Computed values

Formula  System  Theory  Remark  Change in antimony 3d binding energy from its perfect-crystal value [eV]
zinc-blende gallium antimonide  antimony–gallium divacancy, charge 0, atom: Sb with 3 Ga at 2.63 to 2.65 Å, 2.3 Å from the defect  HSE06 ΔSCF on r2SCAN geometries  such values missed their lab check, which had only other elements; one k-point can split like atoms by about 0.3 eV  -0.63